Computed values

crystal; method; large-polaron binding energy for holes [meV]; binding energy E_b of the Frohlich electron polaron [meV]
orthorhombic GeSe; r2SCAN; 17; 10